Crystal	measured	Method	Remark	Result
film of SrGa4(112) [I4/mmm] on MoTe2(0001) [P63/mmc]	-	r²SCAN+rVV10 with HSE06 band edges	this method failed a lab check: a barrier's change between two metals on one substrate	n-type barrier height 0.256 eV; p-type barrier height 0.952 eV
film of Hf(0001) [P63/mmc] on Cu3VS4(110) [P-43m]	-	r²SCAN+rVV10 with HSE06 band edges	this method failed a lab check: a barrier's change between two metals on one substrate	n-type barrier height 0.551 eV; p-type barrier height 1.45 eV
film of Ta(110) [Im-3m] on BiTaO4(010) [Pnna]	-	r²SCAN+rVV10 with HSE06 band edges	this method failed a lab check: a barrier's change between two metals on one substrate	n-type barrier height 1.01 eV; p-type barrier height 3.20 eV
Mg/GaP(110) Schottky junction	Mg on GaP: Schottky barrier for electrons 1.09 eV (capacitance)	r²SCAN with HSE06 band edges	this method failed a lab check: a barrier's change between two contacts on one III–V crystal; this method failed a lab check: a barrier's change between two nitrides or other such compounds on Si or Ge	n-type barrier height 1.23 eV; p-type barrier height 1.01 eV
Au(001) on HfO2(111) (baddeleyite structure)	Au on HfO2: Schottky barrier for electrons 3.7 eV (ALD film on (100) Si, internal photoemission)	r²SCAN+rVV10 with HSE06 band edges	-	n-type barrier height 2.30 eV
film of Co2Si(100) [Pnma] on YCuO2(10-10) [P63/mmc]	-	r²SCAN+rVV10 with HSE06 band edges	this method failed a lab check: a barrier's change between two metals on one substrate	n-type barrier height 2.14 eV; p-type barrier height 1.79 eV
Fd-3m LaNi2(100) on P-31m CaSb2O6(10-12)	-	r²SCAN+rVV10 with HSE06 band edges	this method failed a lab check: a barrier's change between two metals on one substrate	n-type barrier height 0.0484 eV; p-type barrier height 4.76 eV
film of IrO2(110) [P42/mnm] on BaS3(001) [P-421m]	-	r²SCAN+rVV10 with HSE06 band edges	this method failed a lab check: a barrier's change between two metals on one substrate	n-type barrier height 1.33 eV; p-type barrier height 1.13 eV
monolayer HfSe2 on ZrTe2	-	r²SCAN+rVV10 with HSE06 band edges	this method failed a lab check: a barrier's change between two contacts, against spectra	n-type barrier height 0.309 eV; p-type barrier height 0.827 eV
film of TmAu(110) [Pm-3m] on CdS(11-20) [P63mc]	-	r²SCAN+rVV10 with HSE06 band edges	this method failed a lab check: a barrier's change between two metals on one substrate; 4f levels left out	n-type barrier height -0.201 eV; p-type barrier height 2.39 eV
a-AlBO3/GaN	-	r²SCAN with hybrid band edges	a learned potential made the glass; this method failed a lab check: barrier for electrons	conduction-band offset ΔEc (insulator relative to the semiconductor) 3.59 eV
R-3m MoB2(10-11) on Ia-3 Lu2O3(100)	-	r²SCAN+rVV10 with HSE06 band edges	this method failed a lab check: a barrier's change between two metals on one substrate	n-type barrier height 1.97 eV; p-type barrier height 3.75 eV
R3m NiS(02-21) on F-43m LiZnP(110)	-	r²SCAN+rVV10 with HSE06 band edges	this method failed a lab check: a barrier's change between two metals on one substrate	n-type barrier height 1.20 eV; p-type barrier height 0.652 eV
a-Al0.8B0.2N/GaN	-	r²SCAN with hybrid band edges	a learned potential made the glass; this method failed a lab check: barrier for electrons	conduction-band offset ΔEc (insulator relative to the semiconductor) 1.27 eV
monolayer InSe on V(110)	-	r²SCAN+rVV10 with HSE06 band edges	the sheet didn't stay whole; this method failed a lab check: a barrier's change between two contacts, against spectra	n-type barrier height 0.832 eV; p-type barrier height 1.58 eV
film of NiS(10-11) [R3m] on HfS3(001) [P21/m]	-	r²SCAN+rVV10 with HSE06 band edges	this method failed a lab check: a barrier's change between two metals on one substrate	n-type barrier height 0.207 eV; p-type barrier height 1.73 eV